Simulation summary

Formula  Space group  System  Method  Remark  Lowest zone-center optical phonon frequency (negative if imaginary) [cm^-1]
trigonal InAl2N3 (indium aluminum nitride)  #156  -1.5% biaxial strain in the (0001) plane  GGA-PBEsol  -  103.5
Ga2AlNAs2  Pm  -  MACE-MPA-0 (machine-learned potential)  -  60.56
GaAlAsSb  R3m  -  r2SCAN+rVV10  -  58.60
beta-tin Si  I41/amd  -  GFN1-xTB (tight binding)  -  132.6
cubic platinum diantimonide  #205  on the lattice of AuSb2  PET-MAD-S 1.6 (machine-learned potential)  -  68.81
monoclinic SnSi2Ge3  #9  -  PET-MAD-S 1.6 (machine-learned potential)  -  60.80
tetragonal TiNbO4 (titanium niobium oxide)  #109  -  PET-OMat-S (machine-learned potential)  -  116.8
trigonal In3Al3PSb5  #156  -  PET-MAD-S 1.6 (machine-learned potential)  -  25.81
Y4InN5  R-3m  -  MACE-MPA-0 (machine-learned potential)  -  67.61
trigonal Zn2NCl  #156  +2% biaxial strain in the (0001) plane  PBE+D3(BJ)  -  71.12
cubic cesium lead trifluoride  -  +1.5% biaxial strain in the (001) plane  GGA-PBE  doubtful  -31.40
rhombohedral WHfCSi  #160  -  MACE-MPA-0 (machine-learned potential)  -  97.74
2H-silicon carbide  -  +2% biaxial strain in the (11-20) plane  MACE-MPA-0 (machine-learned potential)  -  257.7
cubic Be-Hf-Co compound Be2HfCo  #225  -  GGA-PBEsol  -  162.8
cubic ruthenium monosilicide  #198  on the lattice of CoSi  SevenNet-l3i5 (machine-learned potential)  -  173.6
Hf2Zr3Se10  R-3m  -  MACE-MPA-0 (machine-learned potential)  -  28.69
orthorhombic WCrO6 (tungsten chromium oxide)  #51  -  MACE-MPA-0 (machine-learned potential)  -  -389.5
rhombohedral ScFeO3 (scandium iron oxide)  #160  -  MACE-MPA-0 (machine-learned potential)  -  -106.9
LiMg  P-6m2  -  GGA-PBE  -  150.1
CaMgH4  P21/m  -0.75% biaxial strain in the (010) plane  PET-OMat-S (machine-learned potential)  -  98.09
ZrS2  -  sheet, +3% biaxial strain in its plane  PET-OMat-S+D3(BJ) (machine-learned potential)  -  126.9
monoclinic Ge2Si  #12  +1% biaxial strain in the (001) plane, other dimensions held  GGA-PBE  -  87.04
antiperovskite Ca3NBi  Pm-3m  -  GGA-PBEsol  -  101.0
rock-salt PbTe  Fm-3m  -1.2% uniaxial strain along [001]  GGA-PBE  -  34.12